SrCa3Sn2O8 (Amm2, #38) by WC (remark: doubtful: it includes the strain energy of another functional's geometry) -> E_mix (ref. Sr2SnO4 and Ca2SnO4, both I4/mmm) 6.945 meV atom⁻¹
SrCaSnO4 (Cmcm, #63) by rigid-ion Morse (force field) (remark: doubtful: the cell and its end members may not have kept one structure) -> E_mix (ref. Sr2SnO4 and Ca2SnO4, both I4/mmm) 12.62 meV atom⁻¹